Computed values

Task: estimate the DD-PBE0 on HSE06 geometries result for N on O's site next to Sr on Hf's site in HfO2 [Pca21] (charge 0, spin 1/2, on the O site with 3 Hf at a mean 2.10 Å, about C1 symmetry, nucleus: O with 3 Hf at 1.99 to 2.18 Å, 2.72 Å from the atom with the most spin) (remark: the electron may be partly the host's own).
Answer: Fermi contact hyperfine coupling a_iso of ¹⁷O -6.00 MHz, uniaxial hyperfine constant b of the oxygen-17 nucleus (A∥ = a + 2b) -3.23 MHz, ¹⁷O NQCC 1.06 MHz and spin density integrated over the atom's Voronoi cell 0.018 electrons

Task: estimate the r2SCAN on HSE06 geometries result for the (La(Hf) + H(i)) complex in HfO4Zr [Pc] (polar orthorhombic phase, Hf and Zr in alternate (001) planes, charge +1, spin 1/2, about C1 symmetry, nucleus: O with 2 Hf at 2.04 to 2.14 Å and 1 Zr at 2.15 Å, 4.55 Å from the atom with the most spin) (remark: a lower, rearranged state exists).
Answer: ¹⁷O NQCC 1.27 MHz and spin density integrated over the atom's Voronoi cell 0.029 electrons

Q: What does DD-r2SCAN give for the (P(Si) + V(Si)) complex in 4H-CSi (hk configuration on Si sites, total magnetic moment 2 μ_B for q = -1 and 1 μ_B for q = -2) (remark: such barriers missed their lab check, and real ones can be far lower)?
A: The electron capture barrier from Marcus theory (initial charge state -1) is 0.30 eV.

Q: What does r2SCAN ΔSCF on r2SCAN+rVV10 geometries give for an N atom (in C6H18HfN3; bonded to 2 C and Hf, and to Ga of the surface; one of 2 alike) of the adsorbed product of the step Hf(NMe2)4 → Hf(NMe2)3* + NMe2* on β-Ga2O3 (010) surface without adsorbates (adsorbate coverage of 0.73 per nm²) (remark: not checked against measurements; the surface is metastable, as it has a lower form; the product may have lower forms)?
A: The N 1s XPS peak shift in binding energy, with N bonded to 2 C and one Hf in vapor-phase Hf(NMe2)4 set to zero is 1.69 eV, the nitrogen 1s chemical shift (initial-state part, relative to nitrogen bonded to 2 C and Hf in TDMAH vapour) is 2.74 eV and the final-state (FS) term of the N 1s CLS vs. N coordinated by 2 C and Hf in a free TDMAH molecule is -1.05 eV.

Q: What does PBEsol on r2SCAN geometries give for vacancy-assisted Ti migration in AlOs [Pm-3m] (substitutional on the Al site, paired with V_Al) (remark: not checked against measurements; in the lowest pair an atom of Os has filled the Al vacancy and left its own site empty)?
A: The solute–vacancy binding energy (positive = attractive) is -0.03 eV.

Q: What does r2SCAN meta-GGA give for an O atom (bonded to 1 In, 1 Ga and 2 Zn; 2.70 Å from the defect) at an O vacancy holding one H (charge +1; as H on metal; the missing O was bonded to 3 In and 1 Zn; nearest metals In at 2.0 Å, Zn at 2.3 Å, In at 2.4 Å, In at 2.5 Å and Zn at 2.8 Å) in amorphous phase of In-Ga-Zn-O with 2:1:3 cation stoichiometry (remark: not checked against measurements; a learned potential made the glass; without the cell's charged background, about 0.2 eV higher per unit of positive charge; with the core hole its sign may differ)?
A: The initial-state O 1s core-level shift (CLS) from the mean O binding energy in the defect-free film is 0.51 eV and the initial-state O 1s core-level shift (CLS) from the same atom's binding energy in the pristine structure is 0.07 eV.

Task: estimate the RPBE//r2SCAN+rVV10 result for the reaction O-Sn(iPr)(NMe2)2* + H2O → O-Sn(iPr)(NMe2)(OH)* + HNMe2 (co-reactant's ligand exchange; following O-H* + Sn(iPr)(NMe2)3 → O-Sn(iPr)(NMe2)2* + HNMe2; the grafted Sn is bonded to one O of the surface) on low-cristobalite SiO2(101) carrying 4.9 single (Q³) SiOH groups per 100 Å² (cell area 1.63 nm²) (remark: r2SCAN+rVV10 missed its lab check on barriers).
Answer: activation energy from the adsorbed state 0.28 eV, ETS relative to the separated reactants -0.05 eV, backward activation energy from the adsorbed product complex 0.29 eV and overall energy barrier including desorption (largest rise from any state to a subsequent one) 0.28 eV

Task: estimate the r2SCAN ΔSCF result for Sr on La's site next to interstitial H in hexagonal La2O3 [P-3m1] (charge 0, atom: O with 3 La at 2.34 to 2.42 Å and 1 Sr at 2.44 Å, 2.4 Å from the defect) (remark: such values missed their lab check).
Answer: O 1s core-level shift relative to the same site in the perfect crystal -0.14 eV, O 1s XPS chemical shift vs. the mean of all oxygen sites in the defect-free crystal -0.01 eV, O 1s BE shift due to initial-state effects, relative to the same lattice site in the pristine bulk -0.17 eV and core-hole screening component of the oxygen 1s XPS chemical shift vs. the same crystallographic site in the defect-free crystal 0.03 eV

Q: What does r2SCAN ΔSCF on r2SCAN+rVV10 geometries give for a Cl atom (bonded to B; Cl-B 1.90 Å; one of 2 alike) of intact adsorbed BCl3 on clean GaAs(110) slab (adsorbate coverage of 0.74 per nm²) (remark: its lab check passed, but had no case like this)?
A: The Cl 2p3/2 BE (vs. E_vac of the adsorbate-free surface, one-point calibration to experiment) is 204.26 eV.

Q: What does ωB97X-D3(BJ) give for an intermediate of the gas-phase reaction Hf(CH3)2Cp2 + Si(OH)3(Si(OH)3) → Hf(Si(OH)3)(CH3)Cp2 + Si(OH)3(CH3) (singlet, whose only reacting bonds are the old Si-Si and the new Si-C; second reactant: a molecular model of an oxygen vacancy, which is an Si-Si bond; surface modeled: silica)?
A: The S − S(separated reactants) at 298 K and 1 bar is -223.9 J/(mol K), the Hf···O separation in the shorter of the additional bonds joining the reactants is 2.22 angstrom, the Mayer BO (Hf-O, shorter additional reactant–reactant bond) is 0.40, the hafnium–oxygen interatomic distance (longer additional reactant–reactant bond) is 2.23 angstrom, the Mayer BO (Hf-O, longer additional reactant–reactant bond) is 0.51 and the sum of Hirshfeld charges on the atoms of the first reactant is 0.12 e.

Task: estimate the r2SCAN-D4//ωB97X-D3(BJ) result for gaseous Ge(Me-amd)2 (name: bis(N,N'-dimethylacetamidinato)germanium) (remark: not checked against measurements).
Answer: vertical IP 6.75 eV and adiabatic ionization energy (AIE) 6.23 eV

Task: estimate the HSE06 hybrid DFT result for N_O-F complex near the a-HfO2/a-In2O3 interface (depth in a-In2O3 = 2.3 Å, relative to interface 1) (remark: one site in one model).
Answer: net spin moment of the cell at charge +3 1 μ_B and maximum Hirshfeld spin moment on a single atom (N), charge state +3 0.52 μ_B